## HfMoN [P4/nmm]
r2SCAN+rVV10 results
magnetic moment: 0.00 μB per atom

## MgZn3Te4 [P-43m]
DFT (r2SCAN) results
magnetic moment: 0.00 μB per atom

## II-Ni4Nb2O9
r2SCAN+U+rVV10 results
magnetic moment: 0.00 μB per atom

## AgHg2InSe4 [I-42m]
DFT (r2SCAN) results
magnetic moment: 0.00 μB per atom